{"compound": "tetragonal RuLu4Te2", "space_group": "I4/mcm", "method": "r2SCAN+rVV10", "net spin moment [Bohr magnetons per atom]": 0.00}